DFT results

triclinic Pb7S2Te5 (space group P-1, no. 2), Sb substituting for Pb (next to 6 Te), 1 out of 14
functional: DFT (PBEsol)
remark: doubtful
ΔE_sub: 0.98 eV

tetragonal La5Mg4Sr (space group P4/mmm, no. 123), Zr substituting for La (8-fold site), 1 out of 20
functional: hybrid DFT (HSE06)
remark: doubtful
ΔE_sub: 0.98 eV

CoCuIn3 (space group P3m1), Sn substituting for In (next to 3 Co and 3 Cu), 1 in 18
functional: DFT (PBEsol)
ΔE_sub: -0.09 eV

InGa4Al3As8 (space group Pm), Be substituting for Al (site 1 of 3), 1 in 6
functional: PET-OMAD-S (machine-learned potential)
ΔE_sub: 0.71 eV